Computed values

At the MACE-MPA-0+D3(BJ) (machine-learned potential) level, orthorhombic Cu₂O₃ in Fdd2 shows a Hill-averaged shear modulus GH of 43.60 GPa, a Young's modulus E in the Hill approximation of 115.5 GPa, an ω_max(Γ) of the simulation cell of 544.9 cm^-1, a polycrystalline Poisson's ratio ν (Hill average) of 0.324, a longitudinal wave velocity of the polycrystalline aggregate of 5.419 km/s and a transverse sound velocity vt of the polycrystalline aggregate of 2.765 km/s.